First-principles data

Formula, Symmetry, Theory, Remark, Excess enthalpy over a mechanical mixture of P4/nmm GaMoO4F and P4/nmm GaWO4F [meV atom⁻¹]
WMoGa2O8F2, "P-4m2, #115", HSE06, doubtful: the cell and its end members may not have kept one structure, 0.070